{"formula": "Pb2Pa2O7", "sg": "Cmmm", "xc": "HSE06", "magnetic moment per atom [Bohr magnetons per atom]": 0.00}